Simulation summary

Formula & Symmetry & System & Method & Remark & Result \\
\hline
Mg₂NiPd & P4/mmm & Al_{Mg}, 1 in 16 & WC & - & DOS within ~0.4 eV of EF 0.399 states/eV per atom \\
Cu9Al4 & P-43m & neutral Al vacancy (11-fold site), 52-atom cell & DFT (PBEsol) & - & DOS within ~0.4 eV of EF 0.241 states/eV per atom \\
C₅HfNb₂Ta₂ & C2/m & neutral Hf_{Ta}, 30-atom cell & r2SCAN+SOC & - & DOS within ~0.4 eV of EF 0.294 states/eV per atom \\
As₄Zr₇ & P1̄ & Bi_{As} (site 4 of 4), 1 in 16 & DFT (PBEsol) & - & DOS within ~0.4 eV of EF 0.701 states/eV per atom \\
CuTa₃ & Pm3̄n & neutral Ta_{Cu}, 32-atom cell & DFT-LDA & - & DOS within ~0.4 eV of EF 0.996 states/eV per atom \\
C₂Ge₂Si₃Sn & P3m1 & In_{Si} (next to 3 C and 1 Ge), 1 in 12 & DFT (r2SCAN) & - & DOS within ~0.4 eV of EF 0.076 states/eV per atom \\
HfSe₂SnTe₂ & P3̄m1 & - & rev-vdW-DF2 & - & DOS within ~0.4 eV of EF 0.198 states/eV per atom \\
BaGe₃Mg₄ & P4/mmm & - & optB86b-vdW & - & DOS within ~0.4 eV of EF 0.182 states/eV per atom \\
SrPdSi3 & I4mm & Sn substituting for Si (5-fold site), 1 in 27 & hybrid DFT (HSE06) & - & DOS within ~0.4 eV of EF 0.284 states/eV per atom \\
GaNiTa & P31m & - & DFT (r2SCAN) & - & DOS within ~0.4 eV of EF 0.513 states/eV per atom \\
2H-niobium(IV) sulfide & - & As_{S}, 1 in 16 & DFT (r2SCAN) & doubtful: the cells may differ in a second way, such as a distortion that only some of them made, so their differences needn't come from the stated change & DOS within ~0.4 eV of EF 0.577 states/eV per atom \\
Ti3Ag3S8 & R-3m & - & HISS+SOC & - & DOS within ~0.4 eV of EF 0.241 states/eV per atom \\
GaNb₄Se₂Te₆ & Imm2 & neutral V_{Nb} (next to 3 Nb, 1 Se and 5 Te), 26-atom cell & HLE17 & - & DOS within ~0.4 eV of EF 0.683 states/eV per atom \\
Au₃Ca₈Pd₃Zn₂ & Fmm2 & - & r2SCAN+rVV10 & - & DOS within ~0.4 eV of EF 0.469 states/eV per atom; energy of mixing ΔE_mix (reference states: Ca₄Au₃Zn and Ca₄Pd₃Zn, both in space group Pmm2) -10.33 meV atom⁻¹ \\
AuCu4Mg2Zn2 & Imm2 & - & optB88-vdW & - & DOS within ~0.4 eV of EF 0.284 states/eV per atom \\
C₅Ta₃Zr₂ & C2/m & - & hybrid DFT (HSE06) & - & DOS within ~0.4 eV of EF 0.222 states/eV per atom \\
B20 NiSi & P213 & Co substituting for Ni, 6.25% Co & hybrid DFT (HSE06) & - & DOS within ~0.4 eV of EF 0.231 states/eV per atom \\
YC2 & C2/m & N substituting for C (next to 1 C), 1 in 16 & BLYP & - & DOS within ~0.4 eV of EF 0.145 states/eV per atom \\
CoPt3Cu3Ni & C2 & - & DFT (r2SCAN) & - & DOS within ~0.4 eV of EF 0.743 states/eV per atom; spin polarization ratio near the Fermi energy -49.08 %; maximum spin magnetic moment on a single atom 2.113 μ_B \\
Ge₂Si₇Sn₇ & P2 & neutral V_{Sn} (site 1 of 5), 32-atom cell & OFR2 & doubtful: a label or description may not fit the structure that was computed & DOS within ~0.4 eV of EF 0.182 states/eV per atom \\
LaScTiIr2 & I-4m2 & - & r2SCAN+SOC & - & DOS within ~0.4 eV of EF 0.817 states/eV per atom \\
Al₄Ba₂Ga₃Mg & P4̄m2 & neutral V_{Ga} (5-fold site), 30-atom cell & DFT (r2SCAN) & - & DOS within ~0.4 eV of EF 0.333 states/eV per atom \\
Mg₅Pt₃ & P1̄ & neutral V_{Mg} (site 2 of 3), 32-atom cell & HISS & - & DOS within ~0.4 eV of EF 0.278 states/eV per atom \\
SrIr2Si2 & I4/mmm & neutral Ir interstitial, 25-atom cell & DFT (PBEsol) & - & DOS within ~0.4 eV of EF 0.277 states/eV per atom \\
Co₂FeGe₂ & Pmma & - & DFT (PBEsol) & - & DOS within ~0.4 eV of EF 0.874 states/eV per atom; spin polarization ratio near the Fermi energy -28.91 %; shear modulus (VRH average) 89.19 GPa; E_VRH 231.1 GPa; maximum spin magnetic moment on a single atom 2.185 μ_B; νH 0.295 \\
La4Bi2AsTe & P2/m & - & optB88-vdW & - & DOS within ~0.4 eV of EF 0.367 states/eV per atom \\
MoTaTe₄ & - & Bi_{Te} (site 2 of 4) in a sheet, 1 in 24 & hybrid DFT (HSE06) & - & DOS within ~0.4 eV of EF 0.264 states/eV per atom \\
Mn2FeSi & I4/mmm & neutral Mn vacancy (next to 4 Fe and 4 Mn), 32-atom cell & DFT (PBEsol) & doubtful & DOS within ~0.4 eV of EF 0.960 states/eV per atom; spin polarization ratio near the Fermi energy 65.00 %; total spin moment per cell 9.318 μ_B; maximum spin magnetic moment on a single atom 2.416 μ_B \\
S₄SnTi & Pnc2 & Al_{Sn}, 1 in 4 & DFT (PBEsol) & - & DOS within ~0.4 eV of EF 0.359 states/eV per atom \\
Ti2Ir9Ni & P4/mmm & - & DFT-LDA & - & DOS within ~0.4 eV of EF 0.954 states/eV per atom \\
Ca₃PdZn₈ & C2/m & - & r2SCAN+D3(BJ)-ATM & - & DOS within ~0.4 eV of EF 0.391 states/eV per atom \\
Sc3C2Sb & P63/mmc & neutral C vacancy, 36-atom cell & hybrid DFT (HSE06) & - & DOS within ~0.4 eV of EF 0.264 states/eV per atom \\